BaSr₃S₄ in P4/mmm / DFT (r2SCAN) / formation energy -2.44 eV atom⁻¹
Ag₁₂In₃Au in Im3̄m / vdW-DF-C09 (remark: doubtful: it includes the strain energy of another functional's geometry) / formation energy -0.04 eV atom⁻¹
TiCrAl₆ in P4/mmm / RPA@PBEsol (remark: doubtful: it includes the strain energy of another functional's geometry) / formation energy -0.27 eV atom⁻¹
Zn₅CdSiO₈ in Immm / MACE-MPA-0 (machine-learned potential) / formation energy -1.65 eV atom⁻¹
Cd₂Pb₂Se₃Te in P3m1 / PET-MAD-S 1.6 (machine-learned potential) / formation energy -0.55 eV atom⁻¹
IrPtCo3Al5 in P4mm / BEEF-vdW / formation energy -0.72 eV atom⁻¹
Hg₂Zn₃Se₄Te in R3m / hybrid DFT (HSE06) / formation energy -0.57 eV atom⁻¹
AgNbN₂ in R3̄m / PET-OMAD-S (machine-learned potential) / formation energy -0.44 eV atom⁻¹